When SnPtTe4 in P2/m is calculated with rev-vdW-DF2, the calculated density is 8.189 g/cm3, the average nearest-neighbor distance ⟨d_NN⟩ is 2.791 Å, the cell parameter a is 5.468 Å, the unit-cell edge length b is 4.170 Å, the c is 7.331 Å and the conventional-cell β is 90.77 degrees.

We ran HSE06@PBE on InKRb₂F₆ in Fm3̄m ((001)-plane biaxial strain: +3.6%, cell clamped out of plane) and found that its theoretical band gap is 7.3 eV.

We ran GFN1-xTB (tight binding) on ordered PbTe₀.₂₅Se₀.₇₅ in Pm3̄m (under uniaxial strain of -3.6% in the [111] direction, other dimensions fixed) (remark: without LO-TO splitting) and found that its highest phonon wavenumber at q = 0 (without LO–TO splitting) is 126 cm⁻¹.

We ran DFT-PBE on Fe8Co7Ni in P4/mmm (+2% biaxial strain in the (001) plane, other dimensions held) (remark: doubtful) and found that its D(E) averaged from about 0.4 eV below to about 0.4 eV above E_F is 0.812 states/eV per atom, its electron spin polarization in an energy window around E_F is -62.79 % and its strain-induced change in total energy is 10.56 meV/atom.

We ran MACE-MPA-0 (machine-learned potential) on Zn₅CdO₆ in P31m and found that its formation energy per atom is -1.5 eV atom⁻¹.

When CoScSi in Pnma (-2.25% [100] uniaxial strain) is calculated with DFT (r2SCAN) (remark: doubtful: the average over energy may be far from the value at the Fermi level itself, and can even change the other way), the D(E) averaged from about 0.4 eV below to about 0.4 eV above E_F is 0.446 states/eV per atom.

When InCe₂O₂ in I4/mmm is calculated with DFT-PBE, the D(E) averaged from about 0.2 eV below to about 0.2 eV above E_F is 1.347 states/eV per atom.

When TaAsO in C2/m is calculated with DFT-PBE, the D(E) averaged from about 0.4 eV below to about 0.4 eV above E_F is 0.277 states/eV per atom.

When CuAgHf₄ in C2/m (under uniaxial strain of -3% in the [001] direction, other dimensions fixed) is calculated with DFT-PBEsol, the average nearest-neighbor distance ⟨d_NN⟩ is 2.840 Å, the shortest bond length from Cu to its first coordination sphere is 2.822 Å and the longest Cu bond length in the first coordination shell is 3.163 Å.

We ran DFT-PBE on cubic Laves phase Pd₂Ca (at 8 GPa) and found that its D(E) averaged from about 0.2 eV below to about 0.2 eV above E_F is 0.554 states/eV per atom.

We ran PBE+U on HfGeO₄ in Cmmm and found that its hole eff. mass (directional harmonic avg.) is 1.771 m_e, its modulus of rigidity (Hill average) is 108.8 GPa, its Young's modulus (Voigt–Reuss–Hill average) is 277.5 GPa, its Hill-averaged Poisson ratio is 0.275 and its aggregate compressional wave velocity V_P is 6.748 km/s.

We ran LAK on TiNb3Rh6Al2 in P-3m1 and found that its D(E) averaged from about 0.4 eV below to about 0.4 eV above E_F is 0.746 states/eV per atom.

We ran DFT-PBE on ZnMgSSe in Pmm2 and found that its theoretical minimum direct energy gap is 1.977 eV.

When WVTi₂Si₈ in C222 ((001)-plane biaxial strain: -3%, cell clamped out of plane) is calculated with DFT (r2SCAN) (remark: doubtful), the strain-induced change in total energy is 37.67 meV/atom.

When TiOS in Cmmm is calculated with vdW-DF-C09, the volume is 14 A^3/atom.

We ran DFT-PBE on tapiolite-(Mn) (Ta₂MnO₆) (in the MgTa₂O₆ lattice) (remark: doubtful) and found that its effective mass of electrons is 1.32 m_e.